With AM05, we obtain for orthorhombic Ti3C2N (Immm) (at 3 GPa) a calculated band gap of 0.0 eV.
With PBEsol+U, we obtain for cubic Sr3MgO4 (Pm-3m) a calculated band gap of 2.1 eV.
Calculations on orthorhombic V2SSe3 (Pmm2) with EV93 yield a calculated band gap of 0.0 eV.
Calculations on rhombohedral Sc2PAlO6 (R3) with HSE06 yield a calculated band gap of 4.2 eV.
Calculations on tetragonal TaRu4 (I4/m) with r2SCAN yield a calculated band gap of 0.0 eV.
With HSE06+D3, we obtain for tetragonal C2ZnN2 (I-42d) (at 8 GPa) a calculated band gap of 6.3 eV.
With LDA, we obtain for rhombohedral NiGaF6 (R-3) (spins ferromagnetic) (remark: doubtful: the cells may be in different spin or electronic states, so their differences needn't come from the stated change) a calculated band gap of 0.0 eV.
Calculations on orthorhombic NbVReMoB4 (Amm2) with PBEsol yield a calculated band gap of 0.0 eV.